First-principles data

| crystal | case | theory | remark | result |
|---|---|---|---|---|
| RhCl(CO)2* dissociation to Rh(CO)2* + Cl* on Si/Rh(211) with 3.7 Si atoms/nm² | A = 1.07 nm² | optB88-vdW//rev-vdW-DF2 | the same calculation in rev-vdW-DF2 missed its lab check on clean surfaces' barriers; a bond is so stretched that an adsorbate may be little more than its pieces; a ligand is bound by another atom than usual; an adsorbed state may be short-lived; it may split as it lands; no saddle, as the path falls straight to the products | E_max(proposed path) − E(adsorbed reactant) 0.01 eV |
| Co(CO)3(NO)* → Co(CO)2(NO)* + CO* on the (100) face of CoSi, Co/Si-terminated, with 4.3 I nm⁻² preadsorbed | A = 1.17 nm² | RPBE//rev-vdW-DF2 | the surface itself rearranges; an adsorbed state may be short-lived; the barrier may be far too high, as the top wasn't joined to the reactant; no saddle, as the path falls straight to the products; the reactant is unbound in this method, so this means little | E_max(proposed path) − E(adsorbed reactant) 0.65 eV |
| cyclo[CH(O)CH2CH2CHCHCH2CH2CH]* → cyclo[CCH(O)CH2CH2CHCHCH2CH2]* + H* on Ir(100) | - | optB88-vdW//rev-vdW-DF2 | the same calculation in rev-vdW-DF2 missed its lab check; no saddle was found on the path | E_max(proposed path) − E(adsorbed reactant) 0.06 eV |
| reaction CO* → C* + O* on Al-terminated D023-ZrAl3(110) | - | optB88-vdW//rev-vdW-DF2 | the same calculation in rev-vdW-DF2 missed its lab check; no saddle was found on the path | E_max(proposed path) − E(adsorbed reactant) 0.30 eV; highest energy on the proposed pathway, relative to the vapor-phase reactant -0.74 eV |
| reaction Ni(dmap)* → Ni* + dmap* on Ni(111) | dmap: 1-dimethylamino-2-propoxide | optB88-vdW//rev-vdW-DF2 | the same calculation in rev-vdW-DF2 missed its lab check; no saddle, as the path falls straight to the products | E_max(proposed path) − E(adsorbed reactant) 0.56 eV |
| reaction MoO2(acac)2* → MoO2(acac)* + acac* on Mo(111) | acac: acetylacetonate | rev-vdW-DF2 | this method missed its lab check; no saddle, as the path falls straight to the products | E_max(proposed path) − E(adsorbed reactant) 0.20 eV |
| the reaction Al(CH3)3* → Al(CH3)2* + CH3* on Al-terminated Al3Ti(110) precovered with 3.6 N(CH3)2 per nm² | 1.4 nm² cell | optB88-vdW//rev-vdW-DF2 | the same calculation in rev-vdW-DF2 missed its lab check on clean surfaces' barriers; an adsorbed state may be short-lived; it may split as it lands; the layer rearranges into a higher form than its reference, and a lower one may exist; the barrier may be far too high, as the top wasn't joined to the reactant; no saddle, as the path falls straight to the products; further bonds break past the saddle | E_max(proposed path) − E(adsorbed reactant) 1.05 eV |
| surface reaction MoF4(a) → MoF3(a) + F(a) on the Si termination of Mo3Si(110) in the presence of 17.7 preadsorbed Si atoms per nm² | A = 1.35 nm² | rev-vdW-DF2 | this method missed its lab check on clean surfaces' barriers; the surface itself rearranges; the search may have missed a lower arrangement of the layer; no saddle, as the path falls straight to the products; the top lies below the separated reactants or products | E_max(proposed path) − E(adsorbed reactant) -0.08 eV |
| Al(CH3)3* → Al(CH3)2* + CH3* on Ru(10-15) precovered with 5.9 Al atoms/nm² | A = 1.35 nm² | rev-vdW-DF2 | this method missed its lab check on clean surfaces' barriers; an adsorbed state may be short-lived; it may split as it lands; no saddle, as the path falls straight to the products; further bonds break past the saddle | E_max(proposed path) − E(adsorbed reactant) 0.12 eV |
| reaction Co(CH3CH(CH2)CH3)(tmeda)Cl* → Co(tmeda)Cl* + CH3CH(CH2)CH3* on Al/Co-terminated CoAl(110) | tmeda: tetramethylethylenediamine | RPBE//rev-vdW-DF2 | a bond is so stretched that an adsorbate may be little more than its pieces; no saddle was found on the path; further bonds break past the saddle | E_max(proposed path) − E(adsorbed reactant) 0.34 eV |